First-principles data

Calculations on a (11-20) slab of rhombohedral PdAuBi6 (R-3) (t_film = 7.0 Å) with HISS yield an average DOS within approximately ±0.2 eV of the Fermi level of 0.222 states/eV per atom.

With v2-sregTM, we obtain for a (110) slab of monoclinic CaAgGa4 (C2/m) (t_film = 10.2 Å) (remark: doubtful: the cells may differ in a second way, such as a distortion that only some of them made, so their differences needn't come from the stated change) an average DOS within approximately ±0.2 eV of the Fermi level of 0.399 states/eV per atom.

Calculations on a (11-20) slab of hexagonal MgTi5 (P-6m2) (t_film = 5.8 Å) with PBEsol yield an average DOS within approximately ±0.2 eV of the Fermi level of 1.455 states/eV per atom.

Calculations on a (10-10) slab of hexagonal Au2Cu3In (P-62m) (t_film = 4.2 Å) with optPBE-vdW (remark: doubtful) yield an average DOS within approximately ±0.2 eV of the Fermi level of 0.258 states/eV per atom.